Computed values

crystal  system  functional  Si–F–Zn bond angle [degrees]
Si-I  F-Zn pair (Fᵢ–Zn_Si), charge -1, C1 symmetry, atom: the defect's F, with 1 Si and 1 Zn as neighbours  r2SCAN  162